Calculated properties

Calculations on NbFe4Al (F-43m) with r²SCAN yield a formation enthalpy of -0.1 eV per atom.
With r²SCAN, we obtain for the Zn-Ga compound Zn3Ga (P21/m) a formation enthalpy of 0.1 eV per atom.
Calculations on Au3Zn2 (Fdd2) with r²SCAN yield a formation enthalpy of -0.2 eV per atom.
Calculations on Cs2SnI2Br4 (I4/mmm) with r2SCAN+rVV10 yield a formation enthalpy of -1.3 eV per atom.
Calculations on TeOF2 (P21) with r2SCAN+rVV10 yield a formation enthalpy of -1.9 eV per atom.
With r²SCAN, we obtain for the Sc-Fe-Cu compound Sc5FeCu4 (P4/mmm) a formation enthalpy of -0.2 eV per atom.
With r²SCAN, we obtain for Hf2TiNiCu2Al3 (Amm2) a formation enthalpy of -0.5 eV per atom.
Calculations on CaYAuGa (P4mm) with r²SCAN yield a formation enthalpy of -0.7 eV per atom.
Calculations on CaMgAg2 (R-3m) with r²SCAN yield a formation enthalpy of -0.2 eV per atom.
Calculations on Y2PO (Pmmn) with r²SCAN yield a formation enthalpy of -2.5 eV per atom.
With r²SCAN, we obtain for ZrTiNi (P4/nmm) a formation enthalpy of -0.3 eV per atom.
With r2SCAN+rVV10, we obtain for silver mercury rhodium fluoride (AgHg2RhF8) (P2/m) a formation enthalpy of -1.6 eV per atom.
Calculations on the Fe-Zn-Al compound Fe2ZnAl (Cmmm) with r²SCAN yield a formation enthalpy of -0.1 eV per atom.
Calculations on niobium chromium silicide (NbCrSi4) (C2/m) with r²SCAN yield a formation enthalpy of -0.3 eV per atom.
With r²SCAN, we obtain for the Rh-Ir-Pt compound Rh5IrPt6 (Immm) a formation enthalpy of 0.0 eV per atom.
With r²SCAN, we obtain for potassium silver actinium fluoride (K2AgAcF8) (P-1) a formation enthalpy of -2.9 eV per atom.